Calculated properties

r2SCAN meta-GGA gives the (100) Cu$_{2}$BSe$_{3}$ surface (Cmc2$_{1}$) (film thickness 16.4 Å) an average nearest-neighbor distance ⟨d$_{NN}$⟩ of 2.148 Å, a slab thickness between the outermost nuclei of 14.70 Å and a minimum interatomic distance of 2.021 Å.

r2SCAN+D3(BJ) gives VSn$_{2}$TaSe$_{8}$ (P2/m) a calculated electronic band gap of 0.00 eV.

r2SCAN meta-GGA gives neutral Si on the Te site (next to 2 Cu and 2 Si) in Cu$_{2}$SiTe$_{3}$ (Cm) (pure-element reservoirs, 30-atom supercell) an E$_{form}$ of 1.11 eV.

r2SCAN meta-GGA gives a neutral Ba vacancy in Ba$_{2}$YAg$_{3}$Bi$_{4}$ (P$\bar{4}$m2) (30 atoms per supercell) a density of electronic states g(E) within roughly 0.4 eV on either side of the Fermi level of 0.288 states/eV per atom.

OFR2 gives the (001) TlIO$_{4}$ surface (I4$_{1}$/a) (film thickness 12.6 Å) an electron affinity (EA) of 4.79 eV.

DFT (PBEsol) gives the (10$\bar{1}$0) GaAl$_{2}$N$_{3}$ surface (P31m) (film thickness 14.1 Å) a VBM depth below vacuum of 5.93 eV.

DFT (PBEsol) gives the (100) surface of CdZn4O5 (I-4) (7.3 Å film) a specific surface energy of 1.41 J m-2.

DFT-LDA predicts that the (11$\bar{2}$0) Ti$_{4}$AlC$_{2}$S surface (P$\bar{6}$m2) (film thickness 4.7 Å) has a vacuum work function of 4.06 eV.

DFT (PBEsol) predicts that a neutral Ti vacancy in TiRuFeGe (F-43m) (32-atom cell) has a M$_{tot}$ per cell of 1.9 μ_B and a largest local spin magnetic moment μ$_{spin}$ of 0.568 μ_B.

mBEEF predicts that the (010) surface of Ag2ZnSiS4 (Pmn21) (13.8 Å film) has a VBM depth below vacuum of 5.67 eV.

HSE06 hybrid DFT predicts that the (100) Sr$_{2}$TeH$_{2}$ surface (I4/mmm) (film thickness 12.3 Å) has an electron affinity (EA) of 1.84 eV.

HSE06 hybrid DFT predicts that Sc$_{4}$ZrPd$_{5}$ (P4/mmm) has a density of electronic states g(E) within roughly 0.4 eV on either side of the Fermi level of 0.585 states/eV per atom.

DFT (PBEsol) predicts that the (110) CoGaGe surface (F$\bar{4}$3m) (film thickness 11.8 Å) has a calculated electronic band gap of 0.00 eV.

r2SCAN meta-GGA gives K$_{3}$DyV$_{2}$O$_{8}$ (P$\bar{3}$m1) (remark: not the ground state) a calculated largest gap near E$_{F}$ of 1.576 eV and a calculated energy gap between occupied and unoccupied states of 1.434 eV.

r2SCAN+D3(BJ)-ATM gives Ba$_{2}$MgSn$_{6}$ (P$\bar{3}$m1) a formation energy of -0.50 eV atom⁻¹.

r2SCAN+D4 predicts that Ba$_{6}$Au$_{3}$Sb$_{2}$As (Immm) (remark: doubtful) has a hole effective mass (harmonic mean over directions) of 0.549 mₑ.

r2SCAN meta-GGA predicts that the (110) ordered Hf$_{0.5}$Ti$_{1.5}$Cu surface (P4mm) (film thickness 8.4 Å) has a density of electronic states g(E) within roughly 0.2 eV on either side of the Fermi level of 1.230 states/eV per atom.

r2SCAN meta-GGA gives the (100) Lu$_{2}$Cu$_{2}$In surface (P4/mbm) (film thickness 10.9 Å) a vacuum work function of 3.36 eV.

DFT (PBEsol) gives W$_{6}$PtAl (Pm$\bar{3}$) a density of electronic states g(E) within roughly 0.4 eV on either side of the Fermi level of 0.489 states/eV per atom.

PET-OMat-S (machine-learned potential) predicts that the (100) surface of In5PAs2Sb2 (I-4m2) (4.4 Å film) has a specific surface energy of 0.34 J m-2.

OFR2 gives Ca$_{2}$PdIn$_{8}$ (P4/mmm) (remark: doubtful: it includes the strain energy of another functional's geometry) a formation energy of -0.41 eV atom⁻¹.

HSE06 hybrid DFT predicts that Sr$_{9}$Sn$_{3}$O$_{2}$ (P$\bar{3}$m1) has a formation energy of -1.22 eV atom⁻¹.

TASK predicts that a substitutional Pd impurity at the Cu site in wurtzite-stannite Cu$_{2}$MnSiSe$_{4}$ (substitution level 1/8) has a M$_{tot}$ per cell of 19 μ_B and a largest local spin magnetic moment μ$_{spin}$ of 4.531 μ_B.

vdW-DF3-opt2 gives a neutral Ge vacancy in BaMg2AgGe (I4mm) (25-atom cell) a density of electronic states g(E) within roughly 0.4 eV on either side of the Fermi level of 0.489 states/eV per atom.

r2SCAN meta-GGA gives the (11$\bar{2}$0) LuScO$_{3}$ surface (P6$_{3}$/mmc) (film thickness 5.3 Å) a VBM depth below vacuum of 4.71 eV.

DFT-LDA gives the (001) Ba$_{2}$ScO$_{4}$ surface (I4/mmm) (film thickness 19.8 Å) a calculated electronic band gap of 0.00 eV.

DFT (PBEsol) gives NiAuCu$_{2}$Zn$_{4}$ (R$\bar{3}$m) a density of electronic states g(E) within roughly 0.4 eV on either side of the Fermi level of 0.291 states/eV per atom.

r2SCAN+SOC predicts that a substitutional In impurity at the Mg site (next to 4 Mg and 4 Zr) in Mg$_{2}$ZrRh (F$\bar{4}$3m) (substitution level 1/16) has a substitutional energy of -0.72 eV.

BLYP predicts that the (11$\bar{2}$0) AlB2-type TaB$_{2}$ surface (film thickness 7.7 Å) (remark: doubtful: it includes the strain energy of another functional's geometry) has a specific surface energy of 1.44 J m-2.

revTPSS predicts that a substitutional Sn impurity at the Si site in alpha-quartz SiO$_{2}$ (P3$_{2}$21) (substitution level 1/9) (remark: doubtful: it includes the strain energy of another functional's geometry) has a substitutional energy of 4.59 eV.

HISS predicts that the (010) W$_{2}$Si surface (Fddd) (film thickness 4.2 Å) (remark: doubtful: it includes the strain energy of another functional's geometry) has a specific surface energy of 2.78 J m-2.

vdW-DF3-opt1 predicts that a neutral Cu interstitial in CaCu$_{2}$Ge (P6$_{3}$/mmc) (32 atoms per supercell) has a density of electronic states g(E) within roughly 0.4 eV on either side of the Fermi level of 0.333 states/eV per atom.